{"formula": "monoclinic Sn3TiS4Te4", "sg": "C2", "case": "+0.75% biaxial strain parallel to (100)", "xc": "PBEsol", "volume [Å³/atom]": 27}
{"formula": "orthorhombic Co5Mn", "sg": "Cmmm", "xc": "mBEEF", "remark": "doubtful: it includes the strain energy of another functional's geometry", "energy of formation [eV/atom]": 0.0}